We ran DFT-r2SCAN on WSi2 (I4/mmm) (C11b-type structure, uniaxially strained normal to (110), without Poisson contraction) and found that its P-wave modulus M at small strain is 506 GPa.
We ran rev-vdW-DF2 on SiMe2(NMe2)2 adsorbed on TiN(111), with a full layer of O in the places of the next N, and H on one O in three (coverage 1.08 per nm², reacted: SiC6H19N2 (with H from the surface, unbound)) (remark: not checked against measurements; an idealized termination; other products may be lower) and found that its reactive adsorption energy from the gas (negative if exothermic) is -1.16 eV.
When the reactant complex of the gas-phase reaction Hf(N(CH3)2)4 + Si(NH2)4 → Hf(NHSi(NH2)3)(N(CH3)2)3 + HN(CH3)2 (singlet; second reactant: a molecular model of an amino group; surface modeled: silicon nitride) is calculated with r2SCAN-D4//ωB97X-D3(BJ) (remark: not checked against measurements), the enthalpy relative to the separated reactants at 298 K is -63.9 kJ/mol.
When an adsorbed Ru4 cluster on the basal plane of monolayer 1T-SnS2 (minimum-energy configuration found, non-reacted with the surface) is calculated with DFT-PBEsol (remark: the same calculation in r2SCAN+rVV10 missed its lab check; rests on an intact structure that is metastable against reacting with the surface; the flat form isn't level), the average adatom–adatom binding energy per atom of the cluster, isolated-adatom reference (positive = attractive) is 0.13 eV, the E/atom above the bulk metal is 1.48 eV and the per-atom atomization energy of the supported cluster, to free atoms and the bare surface is 6.29 eV.
We ran ωB97M-V/SMD//B3LYP-D4 on the aqueous cleavage of the Si-N bond of Si(NH2)3-N(SiH3)2 (a cluster model of silicon nitride) by NH2OH (by its O) (3 extra explicit H2O, [etchant] = 1 M, associative pathway) (remark: this method missed its lab check; ωB97M-V's Si-N barriers are far below those from measured etch rates) and found that its Gibbs free energy barrier at 25 °C (largest rise from the reactants or any preceding minimum) is 71.5 kJ/mol, its log10(k_Eyring/s⁻¹) per bond at 25 °C with 1 mol/L etchant is 0.3 and its log10 k_Eyring (second order, per bond, k in L mol⁻¹ s⁻¹, dilute limit, 25 °C) is 0.3.
When the S–Ni pair (neutral atoms, isolated) (state: lowest found, energy reference: free atoms) is calculated with scalar-relativistic LDA (remark: not checked against measurements), the pair interaction energy at an interatomic distance of 1.1 Å is 29.68 eV, the pair interaction energy at an interatomic distance of 1.2 Å is 16.37 eV, the pair interaction energy at an interatomic distance of 1.3 Å is 7.808 eV, the pair interaction energy at an interatomic distance of 1.4 Å is 2.266 eV, the pair interaction energy at an interatomic distance of 1.5 Å is -1.245 eV and the pair interaction energy at an interatomic distance of 1.6 Å is -3.376 eV.
We ran r2SCAN+rVV10 on the ligand transfer F* + SiCl4 → Cl* + SiFCl3, which hands Cl to a top Al atom (originally bonded to 5 F) on amorphous AlF3 (1.39 nm² cell) (remark: this method missed its lab check on barriers; a higher saddle may lie on the way; one site of one small amorphous model; the barrier may be largely the molecule's release from another site) and found that its activation barrier relative to the adsorbed state is 1.10 eV, its energy of the TS referenced to the separated reactants is 0.36 eV, its energy barrier of the back reaction from the adsorbed products is 1.03 eV and its overall energy barrier, desorption included (largest energy rise from any state to any later state) is 1.10 eV.
When an O atom (bonded to 1 Ga and 2 Zn at 1.81 to 1.93 Å) in a-In–Ga–Zn–O with cation ratio In:Ga:Zn = 5:1:6 (non-defective cell, melt-quench realization 1) is calculated with LAK on r2SCAN geometries (remark: such values missed their lab check; a learned potential made the glass; the sign means little, as η is near 1), the C_Q(¹⁷O) is -4.64 MHz.
We ran PBEsol on HSE06 geometries on Ge on Al's site next to a vacancy of Al in α-Al2O3 (R-3c) (charge +1, spin 3/2, about C3 symmetry, nucleus: Al with 6 O at 1.82 to 2.00 Å, 1.93 Å from the atom with the most spin, mean of 3 alike) (remark: a state with opposed spins is lower; the ground state is unsure; the isotropic part lacks core polarization) and found that its isotropic hyperfine parameter a for ²⁷Al is -6.57 MHz and its ²⁷Al anisotropic hyperfine constant b (A∥ = a + 2b) is 0.32 MHz.
We ran DFT-r2SCAN on Al-site Sn at the (11-20) prism-plane stacking fault in AlN (P63mc) (displacement vector 1/2[1-101], charge state +1) and found that its tin Bader net charge at the nearest site to the fault plane is 2.02 e, its shortest interatomic distance from Sn at the site adjacent to the fault plane (closest site) is 2.003 Å, its QTAIM charge of Sn at a site remote from the fault is 2.06 e and its shortest bond length of Sn in the bulk-like region away from the fault is 2.028 Å.
When an O atom (bonded to 1 In, 1 Ga and 1 Zn; 1.63 Å from the defect) at interstitial H (charge -1; as a hydroxyl; nearest metals Ga at 2.4 Å, Ga at 2.5 Å, Zn at 2.6 Å, Zn at 2.7 Å and In at 2.8 Å) in a-In–Ga–Zn–O with cation ratio In:Ga:Zn = 1:3:2 is calculated with LAK on r2SCAN geometries (remark: such values missed their lab check; a learned potential made the glass; metals trap two of the electrons, and in HSE06 such forms are almost never as stable as charge +1), the C_Q(¹⁷O) is -4.38 MHz.
When Fe (Im-3m) (in shear on (112) along [-1-11], other stresses relaxed) is calculated with DFT-r2SCAN (remark: not checked against measurements; functionals differ widely for this metal), the engineering shear strain γm corresponding to the stress maximum is 18.9 %.